Computed values

At the TASK level, Cd2MnSbO6 (C2/m) (remark: not the ground state) shows a largest on-site spin moment of 3.881 μ_B. At the TASK level, the Nb-Mn-Fe-Al compound NbMnFeAl (#216) shows a net magnetization of 1.24 μB per atom. According to optB88-vdW, MnRh3Ga2 (P-3m1) has an electronic density of states near the Fermi level (within about 0.4 eV) of 0.387 states/eV per atom, a spin polarization near EF of 36.42 % and a largest on-site spin moment of 3.548 μ_B. At the r2SCAN+SOC level, Zr2PtPdCu2In2 (#115) shows an electronic density of states near the Fermi level (within about 0.4 eV) of 0.391 states/eV per atom. According to CAM-B3LYP, Ca2WO3F4 (#9) has a calculated bandgap energy of 8.06 eV. According to rev-vdW-DF2, the aluminum gallium sulfide Al2GaS3 (#12) has a heat of formation of -0.90 eV/atom. According to DFT (r2SCAN), BaInP (Pnma) has an a of 7.710 Å, a length of lattice vector b of 5.030 Å and a cell parameter along the c axis of 9.420 Å. At the N12 level, the Ca-Au-Bi compound CaAuBi2 (#139) shows an electronic density of states near the Fermi level (within about 0.2 eV) of 0.534 states/eV per atom. According to MS0, WVS3Se (Imm2) has an electronic density of states near the Fermi level (within about 0.4 eV) of 0.111 states/eV per atom, a spin polarization near EF of -50.44 % and a largest on-site spin moment of 1.086 μ_B. According to DFT (PBEsol), the (001) facet of Mg-Y-Pd compound Mg2YPd (#63) (8.2 Å thin film) has a work function of 3.20 eV. According to WC, the manganese copper oxide MnCuO2 (#98) (remark: doubtful: it includes the strain energy of another functional's geometry) has a CuO–MnO mixing energy (P42/mmc endmembers as reference) of -96.89 meV/atom. According to hybrid DFT (HSE06), a selenium-for-phosphorus substitution in B2PAs (#8) (biaxially strained by +1.2% in the (10-10) plane ({211} in cubic notation), substituted fraction 1/9) has a calculated largest eigenvalue gap in the neighborhood of the Fermi level of 1.502 eV and a calculated E_gap (HOMO-LUMO) of 0.000 eV. At the hybrid DFT (HSE06) level, PbSnSTe (#11) shows a calculated bandgap energy of 0.83 eV. According to DFT (r2SCAN), a (001) slab of calcium platinum arsenide Ca2PtAs2 (≈10-Å-thick layer with the outermost As substituted by Bi, indices in the ordered crystal's lattice basis) has an electronic density of states near the Fermi level (within about 0.2 eV) of 0.381 states/eV per atom. According to DFT (r2SCAN), a tantalum-for-vanadium substitution in vanadium molybdenum chromium nitride VMo2CrN4 (#156) (on 1 of 4 sublattice sites) has an electronic density of states near the Fermi level (within about 0.4 eV) of 0.397 states/eV per atom, a spin polarization near EF of 9.20 %, a total spin moment ms of the cell of 6.556 μ_B and a largest on-site spin moment of 2.260 μ_B. According to DFT (r2SCAN), a zinc-for-silicon substitution (3-fold site) in ytterbium silicide Yb3Si5 (#157) (on 1 of 15 sublattice sites) has a substitution energy E_sub of 0.72 eV.